DFT results

## BaAlGeH (space group P3m1), +2% biaxial strain in the (0001) plane, other dimensions held
r²SCAN results
average electron effective mass: 0.39 m_0